Simulation summary

| compound | space group | system | theory | remark | work function φ [eV] |
|---|---|---|---|---|---|
| ZrAg5 | C2/m | (110) surface, 11.0 Å film | optB88-vdW | - | 4.14 |
| PdAuAg | - | film, in (100) orientation,, about 9 Å thick (on the ordered crystal's own axes), with Cu for the outermost Ag | DFT (r2SCAN) | - | 4.97 |
| V10Co | C2/m | (100)-oriented surface, 10.4 Å film | hybrid DFT (HSE06) | - | 3.57 |
| RhAu4 | I4/m | (101)-oriented surface, 10.2 Å film | optPBE-vdW | - | 5.51 |
| YCu2Si2 | I4/mmm | (100)-oriented surface, 7.9 Å film | DFT (r2SCAN) | - | 4.18 |
| LaNiCuSi2 | - | film, in (100) orientation,, about 8 Å thick (on the ordered crystal's own axes), with Ag for the outermost Cu | DFT (r2SCAN) | - | 4.03 |
| NbMoS3Se | Pm | freestanding sheet, 1 layer | DFT (r2SCAN) | doubtful | 5.97 |
| SrIrZn2 | R-3m | (11-20)-oriented surface, 10.7 Å film | r2SCAN+rVV10 | - | 3.61 |
| LaSc2Al2 | P4/mbm | (100)-oriented surface, 8.5 Å film | GAM | - | 3.83 |
| Mo4Cr5 | I4/mmm | (110)-oriented surface, 18.9 Å film | HSEsol | - | 4.92 |
| Y2PdSe | R-3m | (11-20)-oriented surface, 7.9 Å film | DFT (r2SCAN) | - | 3.20 |
| cesium ozonide (CsO3) | P2_1/c | (010)-oriented surface, 9.0 Å film | DFT (LDA) | doubtful: the cell's symmetry or starting geometry may have kept it from a lower structure | 3.92 |
| Fe2Co3 | - | film, in (0001) orientation,, about 10 Å thick ({111} on the underlying cubic axes), with Mn for the outermost Fe | DFT (r2SCAN) | doubtful | 4.70 |
| Ru2CuAl3 | P4/nmm | (100)-oriented surface, 4.2 Å film | DFT (r2SCAN) | - | 4.55 |
| Sc2Zr3Ni2 | C2/m | (001) surface, 15.0 Å film | hybrid DFT (HSE06) | - | 3.17 |
| La5PtZn4 | P4/mmm | (110)-oriented surface, 7.8 Å film | DFT (PBEsol) | - | 3.10 |
| CaZn2GaSi | I-4m2 | (100) surface, 6.0 Å film | HSEsol | - | 3.97 |
| RuRhPt2Al4 | P4mm | (110)-oriented surface, 8.7 Å film | hybrid DFT (HSE06) | doubtful | 4.81 |
| AgInBi | F-43m | (110)-oriented surface, 12.0 Å film | hybrid DFT (HSE06) | - | 4.24 |
| La6Co2Pd | P-31m | (11-20)-oriented surface, 13.9 Å film | DFT (PBEsol) | - | 2.71 |
| Fe3Pt2 | I4/mmm | (001) surface, 9.2 Å film | DFT (r2SCAN) | - | 4.38 |
| SrCu2AsSb | P4/nmm | (100)-oriented surface, 8.8 Å film | hybrid DFT (HSE06) | - | 4.24 |
| ScRu3Sn2 | P-3m1 | (10-10)-oriented surface, 3.9 Å film | DFT (r2SCAN) | - | 3.11 |
| Cr8Rh | I4/mmm | (101) surface, 8.1 Å film | r2SCAN+rVV10 | - | 4.12 |
| Hf2GaN | P6_3/mmc | (10-10)-oriented surface, 13.8 Å film | r2SCAN+SOC | - | 4.00 |
| Sc6PtSe5 | C2/m | (010)-oriented surface, 11.5 Å film | DFT (PBEsol) | - | 3.14 |
| Fe3Al5 | P4/mmm | (110) surface, 8.3 Å film | DFT (r2SCAN) | doubtful | 4.56 |
| Nb3Ru | Immm | (100) surface, 9.6 Å film | optPBE-vdW | - | 4.24 |
| Li2HgHF6 | C2/m | (100)-oriented surface, 5.6 Å film | DFT (r2SCAN) | - | 8.00 |
| InSbTe4 | C2/m | (010)-oriented surface, 8.6 Å film | DFT (LDA) | - | 4.99 |
| ordered TaW0.5Mo0.5 | P4mm | (110)-oriented surface, 6.8 Å film | DFT (r2SCAN) | - | 4.75 |
| FePt3Ga | C2/c | (100) surface, 8.7 Å film | HISS | - | 5.03 |